## BaPdCl6 (C2/c)
HSE results
calculated band gap: 2.33 eV

## C9H8N4O2S (P-1)
r2SCAN+rVV10 results
field gradient Vzz (S): 16.3 ×10²¹ V/m²
field gradient's asymmetry (S): 0.81
quadrupole coupling size (S): 27.3 MHz
highest NQR line (S): 15.1 MHz

## Ag2CrCl6 (P-1)
r2SCAN+U+rVV10 results
mean Bader basin volume (Ag): 18.0 Å³
mean Bader basin volume (Cr): 9.0 Å³
mean Bader basin volume (Cl): 26.6 Å³

## TiCrMnIr (F-43m)
r²SCAN results
elastic constant (C11): 269 GPa
elastic constant (C12): 117 GPa
elastic constant (C44): 123 GPa

## Ti4W2Ge5 (Ibam)
r²SCAN results
field gradient Vzz (W): -24.8 ×10²¹ V/m²
field gradient's asymmetry (W): 0.77

## BaNi3As3 (Pm-3n)
r²SCAN results
plasma frequency: 3.77 eV
rms Fermi velocity: 3.83 ×10⁵ m/s
resistivity times mean free path: 14.8 ×10⁻¹⁶ Ω m²

## NaTiO(PO4) (P21/c)
r²SCAN results
mean Bader charge (Na): 0.90 e
mean Bader charge (Ti): 2.39 e
mean Bader charge (P): 3.88 e
mean Bader charge (O): -1.43 e

## Ni3Te4 (C2/m)
r²SCAN results
width of hyperbolic range: 0.00 eV
mean interband ε2 from 800 to 2500 nm: 53

## KCaUCl6 (P-31c)
r2SCAN+U results
electron density of states mass: 6.9 m_e
effective density of conduction states at 300 K: 4.5e+20 per cm³
distance to the next conduction band of its spin: 0.00 eV
distance to the conduction bottom of the other spin: 0.54 eV
hole density of states mass: 42 m_e
effective density of valence states at 300 K: 6.8e+21 per cm³

## W2MoMn5B2 (P4/mbm)
r²SCAN results
states at the Fermi level per eV per atom of its element (W 5d): 0.52
states at the Fermi level per eV per atom of its element (Mo 4d): 0.47
states at the Fermi level per eV per atom of its element (Mn 3d): 0.68
states at the Fermi level per eV per atom of its element (B 2p): 0.18

## Hf6PdGe2 (P-62m)
r²SCAN results
electrons per atom (filled shells, Hf 5d): 3.0
band centre from the Fermi level (filled shells, Hf 5d): -1.80 eV
electrons per atom (filled shells, Pd 4d): 9.0
band centre from the Fermi level (filled shells, Pd 4d): -4.53 eV
electrons per atom (filled shells, Ge 4s): 1.3
band centre from the Fermi level (filled shells, Ge 4s): -8.97 eV

## Sc4SiCSb (Cmcm), 121Sb Mössbauer spectrum
r²SCAN results
isomer shift against InSb (Sb): 1.78 mm/s
quadrupole coupling (Sb): 3.19 mm/s
field gradient Vzz (Sb): -7.28 ×10²¹ V/m²
field gradient's asymmetry (Sb): 0.17